DFT results

Crystal	System	Functional	E(1+/0) - E_VBM [eV]	Donor ionization energy (1+/0) [eV]
wurtzite indium phosphide	Sn at the In position (Sn_In)	r²SCAN+rVV10 with HSE06 band edges	1.47	0.01